Calculated properties

When the gas-phase reaction GaCl3(thf) → GaCl3 + THF (thf: tetrahydrofuran) is calculated with r²SCAN-D4//PBE0-D3(BJ) (remark: this method missed its lab check), the DH_298 (bond dissociation enthalpy) is 116.0 kJ mol⁻¹.

When the aqueous-phase hydrolysis of the Si-O linkage by H<sub>3</sub>O⁺ in the Si(OH)<sub>3</sub>-OSi(OH)<sub>3</sub> cluster representing SiO<sub>2</sub> (4 further explicit waters, etchant at 1 mol/L, associative path) is calculated with r²SCAN-D4/SMD//B3LYP-D4 (remark: this method missed its lab check; in ωB97M-V/SMD it lies below a neighboring minimum, so is no barrier from that side; a structure keeps a stray imaginary mode; probably too high, as the hydronium must stay beside the bond), the Gibbs free energy change at 25 °C from the isolated reactants to the third transition state (transfer of hydrogen) is 66.3 kJ mol⁻¹.

When SiCl4 adsorbed on Ni-terminated δ-Ni2Si(100) (axes b < a < c) is calculated with detailed balance with unit sticking on rev-vdW-DF2 (remark: this method missed its lab check on binding energies), the log10 k<sub>des</sub>(200 °C) in s⁻¹ is 6.8, the log10 k<sub>des</sub>(300 °C) in s⁻¹ is 8.4 and the log10 k<sub>des</sub>(400 °C) in s⁻¹ is 9.4.

When the reaction Si-CH3 + H2 → Si-H + CH4 of one molecule with one Si-CH3 bond in methylated silica glass (SiCOH) with three Si atoms per methyl group (simulation cell Si<sub>30</sub>C<sub>10</sub>O<sub>55</sub>H<sub>30</sub>) (at one 1.83 Å bond picked as typical, with the attacked Si bonded to 3 O and 1 C, and the leaving C to 3 H and 1 Si at angles of 110°, 111° and 112° to the bond, before the molecule comes) is calculated with r²SCAN+rVV10 (remark: the glass is a bond-switching model), the Bader charge on the attacked Si atom is 3.16 e and the net Bader charge on the departing C is -0.74 e.

We ran LAK ΔSCF on r²SCAN geometries on an O atom (of a hydroxyl; neighbours Ga at 1.88 Å (which has 4 O), In at 2.15 Å (5 O); H at 0.966 Å; 0.97 Å from the defect) at interstitial H (charge +1; as a hydroxyl; nearest metals Ga at 2.4 Å, In at 2.6 Å, Zn at 3.2 Å, Zn at 3.4 Å and Ga at 3.8 Å) in a-InGaZnO<sub>4</sub> at a low density of 5.24 g/cm³ (remark: a learned potential made the glass; the structure isn't a minimum in HSE06; without the cell's charged background, about 0.2 eV higher per unit of positive charge) and found that its O 1s chemical shift in binding energy, referenced to the average of all O sites in the defect-free film is 2.15 eV.

We ran PBEsol on r²SCAN+rVV10 geometries on a rutile TiO<sub>2</sub>/SnO<sub>2</sub> (110) superlattice (1 and 3 cation planes in turn, stress-free, space group Pm, the ideal rutile cell's axes a ≤ b) (remark: not checked against measurements) and found that its mean Born dynamical charge of titanium in the a direction is 4.67 e, its avg. Ti Born effective charge (BEC, bb component) is 4.67 e, its average dynamical effective charge of titanium in the c direction is 6.85 e, its mean Born dynamical charge of tin in the a direction is 4.34 e, its avg. Sn Born effective charge (BEC, bb component) is 4.34 e and its average dynamical effective charge of tin in the c direction is 4.47 e.

When e + GaH(AsH<sub>3</sub>) → H + Ga(AsH<sub>3</sub>)+ + 2e (dissociative ionization, gas phase) is calculated with CCSD(T)//ωB97X-D3(BJ) (remark: not checked against measurements), the thermodynamic threshold energy at 0 K is 8.23 eV.

We ran PBE0-D3(BJ)//ωB97X-D3(BJ) on the gas-phase dissociative ionization e⁻ + SnMe(NMe2) → Sn(NMe2)⁺ + CH3 + 2 e⁻ (remark: not checked against measurements) and found that its thermodynamic threshold energy at 0 K is 8.73 eV.

We ran PBE0-D3(BJ)//ωB97X-D3(BJ) on dissociative electron capture by Mn(O<sub>2</sub>CH) to form Mn + O<sub>2</sub>CH⁻ in the gas phase (remark: not checked against measurements) and found that its thermodynamic threshold energy at 0 K is 0.52 eV.

We ran rev-vdW-DF2//r²SCAN+rVV10 on the etch step (*Si)(*SiH)2SiH + NH3(g) → (*SiH)2SiH(NH2) + *SiH (NH3 breaking the Si-Si back bond) on H/Si(110) at a coverage of one H on every top-layer Si atom (1.25 nm² cell) (remark: r2SCAN+rVV10 missed its lab check on barriers) and found that its activation barrier relative to the adsorbed reactants is 1.06 eV, its energy of the transition state with respect to the infinitely separated reactants is 0.91 eV, its energy barrier for the reverse reaction is 0.69 eV and its ΔE‡_overall (maximum of E<sub>j</sub> − E<sub>i</sub> with state j after state i) is 1.06 eV.

When Ti(OMe)4 adsorbed on amorphous HfO2 with 6.7 OH per nm² (coverage 0.84 per nm², intact) is calculated with ωB97M-V//r²SCAN+rVV10 (remark: not checked against measurements; one small patch, and a learned potential made the glass; counts from the monomer, though the vapour can be largely dimers; a bond of the surface opens), the binding energy to the surface (negative if bound) is -2.55 eV.

When AlN, layered hexagonal, buckling suppressed by constraint, In dopant on 33.3% of cation sites (clamped to the wurtzite phase's (0001) plane at 0% biaxial strain, one quasi-random Al32In16N48 cell) is calculated with r²SCAN+rVV10, the average volume per cation is 22.42 Å3, the axial ratio is 1.520 and the σ<sub>∥</sub> (mean in-plane stress, tensile positive) is -24.0 GPa.